DFT results

cubic perovskite CsCdBr₃ | r2SCAN+rVV10 | net spin moment: 0.00 μB/atom
cubic Rh₂MnAl (space group Fm3̄m) | r2SCAN+rVV10 | net spin moment: 0.00 μB/atom
orthorhombic KFePdF₆ (space group Pmna) | r2SCANh | net spin moment: 0.00 μB/atom
Pd3Cu4 (space group R-3m) | DFT (r2SCAN) | net spin moment: 0.00 μB/atom
trigonal Si₆C₈N₃F₁₅ (space group P3̄) | r2SCAN+rVV10 | net spin moment: 0.00 μB/atom
monoclinic Fe₂NiPt₂ (space group C2/m) | DFT (r2SCAN) | net spin moment: 1.57 μB/atom
cubic CaCr₂O₄ (space group Fd3̄m) | DFT (r2SCAN) | net spin moment: 0.00 μB/atom
tetragonal Co₄Pt₃Sn (space group P4̄m2) | DFT (r2SCAN) | net spin moment: 1.01 μB/atom
cubic RbCrCl₃ (space group Pm3̄m) | DFT (PBE) | net spin moment: 0.80 μB/atom
BPO4 (space group P61) | DFT (r2SCAN) | net spin moment: 0.00 μB/atom
orthorhombic VPS₃ (space group Cmc2₁) | DFT (r2SCAN) | net spin moment: 0.00 μB/atom
tetragonal Bi₃ThO₄F₅ (space group P4/n) | DFT (r2SCAN) | net spin moment: 0.00 μB/atom